Computed values

hexagonal SrIr in P6_3/mmc, no. 194 by DFT-r2SCAN → size of the Ir NMR quadrupolar coupling CQ 426 MHz, highest-frequency Ir NQR line 213 MHz
CaIrPtGa2 in P4/nmm by DFT-r2SCAN → size of the Ir NMR quadrupolar coupling CQ 292 MHz, highest-frequency Ir NQR line 146 MHz, electric field gradient Vzz at Pt 15.9 ×10²¹ V/m², η of the EFG at Pt 0.00